Compound & Symmetry & Theory & Hole mass (harmonic mean over directions) [m_e] \\
\hline
Al1 Ga1 In2 Se6 & Cm & GGA-PBEsol & 0.566 \\